Crystal	Symmetry	Case	Method	Remark	Average in-plane stress (σxx + σyy)/2 (tensile > 0) [GPa]
ZnKP	P63/mmc	+2% biaxial strain parallel to (0001)	DFT-PBE	-	2.546
beta-quartz SiO2	-	-3% biaxial strain parallel to (0001)	DFT-PBEsol	-	-4.169
SnCdO3	R32	+3% biaxial strain parallel to (11-20)	DFT-PBE	-	4.824
PtSnTe4	P2/m	-3% biaxial strain parallel to (010)	rev-vdW-DF2	-	-3.537
ordered Ga0.75Al0.25As	Pm	+2% (001) biaxial strain, out-of-plane dimension fixed	DFT-PBEsol	-	3.235
Ga3InB4O12	R32	-2.4% biaxial strain parallel to (0001)	DFT-PBE	-	-11.50
Ag2AuPd	Pmm2	-2% biaxial strain parallel to (001)	DFT-PBEsol	-	-4.759
ordered Ge0.75Si0.25	P3m1	+2.4% biaxial strain parallel to (0001)	AM05	-	3.667
SnZn2GeO6	R3	+2.25% biaxial strain parallel to (0001)	DFT-r2SCAN	-	8.915
LaScIn6	P4/mmm	+3.6% biaxial strain in the (001) plane, other dimensions held	DFT-PBEsol	-	4.345
stannite SnZnCu2S4	-	+0.8% biaxial strain parallel to (100)	DFT-PBE	doubtful	0.559
γ-Si3N4	Fd-3m	+1.6% biaxial strain parallel to (001)	DFT-PBEsol	-	8.846
TiHfSr2O6	Pmm2	+3% (100) biaxial strain, out-of-plane dimension fixed	DFT-PBEsol	-	8.714
WHfO5	Pm	+1.5% biaxial strain parallel to (100)	DFT-PBE	-	3.052
Cu3PS4	Pm	+1.6% (001) biaxial strain, out-of-plane dimension fixed	DFT-PBEsol	doubtful	3.287
WCrN2	P-6m2	-1.5% (0001) biaxial strain, out-of-plane dimension fixed	DFT-PBEsol	doubtful	-13.50
delafossite CuInO2	R-3m	+2% biaxial strain in the (0001) plane	DFT-PBE	doubtful	3.299
ordered Ge1.5Si1.5N4	P-6	-1.5% biaxial strain parallel to (0001)	DFT-PBEsol	-	-7.160
ordered W0.75Mo0.25O3	Pmm2	+2.25% biaxial strain parallel to (001)	DFT-PBE	-	9.273
Zn4CuMn3	Im-3m	-3% (111) biaxial strain, out-of-plane dimension fixed	DFT-PBE	doubtful	-9.675
MoW2O9	Cmmm	+1.6% (100) biaxial strain, out-of-plane dimension fixed	DFT-PBE	-	7.067
chalcopyrite ZnSiAs2	-	-3% biaxial strain parallel to (100)	DFT-PBEsol	doubtful	-4.064
Zr2SrBaO6	P4/mmm	+3.6% (001) biaxial strain, out-of-plane dimension fixed	DFT-PBEsol	-	11.93
Ga6TeS2Se3	P321	-3.6% (0001) biaxial strain, out-of-plane dimension fixed	PBE+D3(BJ)	-	-5.030
Pt2ZnAg	P4/mmm	-2% biaxial strain in the (001) plane	DFT-PBE	-	-3.718
Nb2O5	Pmmn	+1.2% biaxial strain in the (001) plane	DFT-PBE	-	4.716
Ni3CoSi8	Pm-3m	+1.5% (001) biaxial strain, out-of-plane dimension fixed	DFT-PBEsol	-	5.223
4H-RuBaO3	P63/mmc	+1% biaxial strain parallel to (0001)	DFT-PBEsol	-	2.413
cubic NbSrO3	-	+2.4% biaxial strain parallel to (001)	DFT-PBEsol	-	8.422
WMoO6	Pmm2	-3% biaxial strain in the (001) plane	DFT-PBEsol	-	-12.32
corundum-type In2O3	R-3c	+1% (10-10) biaxial strain, out-of-plane dimension fixed	DFT-PBE	-	3.121
rhombohedral RbGeI3	R3m	+3% biaxial strain parallel to (10-10)	rSCAN	-	0.338